First-principles data

A surface Mo atom (bonded to O and 10 Mo, and to F of the adsorbate; 1.1 Å below the adsorbate-free surface's top heavy atom) beside intact adsorbed BF3 on (110) surface of molybdenum with a 2×1 superstructure of oxygen in threefold hollows at half-monolayer coverage (coverage 0.89 per nm²) was studied in r2SCAN ΔSCF on r2SCAN+rVV10 geometries (remark: its lab check passed, but had no case like this), where its core-level Mo 3d5/2 binding energy (from the Fermi level, calibrated to one measured line) equals 228.11 eV, its core-level Mo 3d5/2 binding-energy shift (relative to the substrate's own line) equals 0.21 eV, its initial-state part of the Mo 3d5/2 shift (relative to the substrate's own line) equals 0.36 eV and its final-state (screening) part of the Mo 3d5/2 shift (relative to the substrate's own line) equals -0.15 eV.